First-principles data

- ordered Sn0.5Si2.5Ge2C (space group P3m1, #156), V_C^0 (4-fold site), 36-atom supercell: HSE06 D(E) averaged from about 0.4 eV below to about 0.4 eV above E_F 0.205 states/eV per atom